Simulation summary

With r²SCAN, we obtain for BaNpVO₆ (P312, no. 149) a basal-plane hole effective mass of 1.9 m₀ and a c-axis hole effective mass of 6.6 m₀.

With r2SCAN+rVV10, we obtain for Cs₂RbSrBr₅ (Immm, no. 71) a mh* (∥ b) of 0.64 m₀ and a mh* along a of 34 m₀.

With r2SCAN+U, we obtain for RbMnW₂O₈ (C2/m, no. 12) a mh* along a of 3.2 m₀ and a mh* (∥ b) of 9.4 m₀.

Calculations on Ba₂Ag₂Te₃ (C2/m, no. 12) with r2SCAN+rVV10 yield a mh* (∥ b) of 0.23 m₀, a c-axis hole effective mass of 1.1 m₀ and a hole effective mass perpendicular to the bc plane of 2.4 m₀.

With r2SCAN+rVV10, we obtain for C₁₂H₂₀N₂OSi (P2₁, no. 4) a mh* (∥ b) of 2.0 m₀.

With r²SCAN, we obtain for CsSr(N3)3 (C2/c) a hole effective mass perpendicular to the bc plane of 3.2 m₀, a c-axis hole effective mass of 7.6 m₀ and a mh* (∥ b) of 9.7 m₀.

With r2SCAN+rVV10, we obtain for K₂NdPmTe₄ (P2/m, no. 10) a mh* (∥ b) of 0.39 m₀, a mh* along a of 0.39 m₀ and a hole effective mass perpendicular to the ab plane of 2.0 m₀.

With r2SCAN+rVV10, we obtain for InSbO3 (R-3) a basal-plane hole effective mass of 2.1 m₀ and a c-axis hole effective mass of 4.8 m₀.

Calculations on BaIn₂P₂ (P2/m, no. 10) with r2SCAN+rVV10 yield a hole effective mass at 19° from the a axis of 0.21 m₀, a mh* (∥ b) of 0.72 m₀ and an effective mass of holes at 19° to the ab-plane normal of 2.2 m₀.

Calculations on cesium hydrogen monofluorophosphate (P1̄, no. 2) with r²SCAN yield an effective mass of holes at 2° to the b-axis of 3.5 m₀ and an effective hole mass 16° away from the [101̄] direction of 35 m₀.

Calculations on chalcopyrite In₀.₅Ga₀.₅As with r2SCAN+rVV10 yield a basal-plane hole effective mass of 0.41 m₀ and a c-axis hole effective mass of 0.39 m₀.

Calculations on Ba₄La₂Ti₃Nb₂O₁₈ (R3̄m, no. 166) with r²SCAN yield a basal-plane hole effective mass of 2.8 m₀.